We ran HSE06 hybrid DFT on the bismuth niobium oxide BiNb3O9 (P21/m) and found that its theoretical direct gap E_g^dir is 3.44 eV.

We ran r2SCAN meta-GGA on the cesium bismuth selenide Cs3BiSe3 (P213) and found that its volume is 44.0 Å³ per atom.

We ran r2SCAN+U on the calcium bismuth chromium oxide Ca2BiCrO6 (Cmc21) and found that its G is 33 GPa and its modulus of elasticity is 86 GPa.

We ran r2SCAN meta-GGA on the zinc tantalum nitride Zn2TaN3 (Cmc21) and found that its high-frequency dielectric constant ε_∞ (r2SCAN) is 6.35.